DFT (PBEsol) predicts that Ga5AlP2Sb4 (C2) (-0.8% biaxial strain in the (001) plane) has an average electron effective mass of 0.06 mₑ.

GAM predicts that magnesium bismuth oxide (MgBi2O4) (C2/m, no. 12) (at p = 4.5 GPa) has an average electron effective mass of 0.73 mₑ.

DFT (LDA) gives NaBrF2 (R-3m) (at 10 GPa) an average electron effective mass of 0.69 mₑ.

TASK gives HfSn2S5Se (Cm, no. 8) (at p = 1.5 GPa) an average electron effective mass of 0.82 mₑ.

mBEEF gives Zn7Se6Te (R3m) an average electron effective mass of 0.13 mₑ.

AK13 gives magnesium lead sulfide (MgPb3S4) (C2/m, no. 12) (+2% equibiaxial strain in (001)) an average electron effective mass of 0.42 mₑ.

rVV10 predicts that C5H6N2O5 (P-1) (remark: doubtful) has an average electron effective mass of 6.21 mₑ.

rVV10 gives C7H5Br2NO2 (P-1, no. 2) (uniaxially strained by +3% along [001]) (remark: doubtful) an average electron effective mass of 6.67 mₑ.